DFT results

compound & case & method & remark & electric quadrupole interaction constant C_Q(⁶⁷Zn) [MHz] \\
\hline
amorphous GaZnO_x (Ga/Zn = 1/5) & Zn atom (bonded to 4 O; 3.18 Å from the defect) at interstitial H (charge -1; as H on metal; nearest metals Zn at 1.7 Å, Ga at 1.8 Å, Zn at 2.2 Å, Zn at 3.0 Å and Zn at 3.1 Å) & LAK on r2SCAN geometries & such values missed their lab check; a learned potential made the glass; usually not the lowest form at this charge & 19.0 \\
amorphous GaZnO_x (Ga/Zn = 1/1) & Zn atom (bonded to 4 O; 3.20 Å from the defect) at an O vacancy with one H 2.2 Å away (charge -1; as H on metal; the missing O was bonded to 2 Ga and 2 Zn; the metals nearest to the vacant site are Ga at 1.4 Å, Ga at 1.6 Å, Zn at 2.1 Å, Zn at 2.6 Å and Zn at 2.7 Å) & HSE06 on r2SCAN geometries & such values missed their lab check; a learned potential made the glass; metals trap two of the electrons & -13.1 \\
amorphous InZnO_x (In/Zn = 1/5) & Zn atom (bonded to 4 O; 3.31 Å from the defect) at an O vacancy (charge +2; the missing O was bonded to 2 In and 2 Zn; nearest metals Zn at 2.0 Å, In at 2.4 Å, Zn at 2.6 Å, In at 2.9 Å and Zn at 3.3 Å) & HSE06 on r2SCAN geometries & such values missed their lab check; a learned potential made the glass & 18.8 \\
amorphous InZnO_x (In/Zn = 1/2) & Zn atom (bonded to 4 O and 1 H; to 4 O without the defect; 1.74 Å from the defect) at an O vacancy with two H 4.1 and 4.2 Å away (charge 0; as two H on metals; the missing O was bonded to 4 In; the metals nearest to the vacant site are In at 2.3 Å, In at 2.6 Å, In at 2.6 Å, In at 2.8 Å and Zn at 3.0 Å) & HSE06 on r2SCAN geometries & such values missed their lab check; a learned potential made the glass & -14.0 \\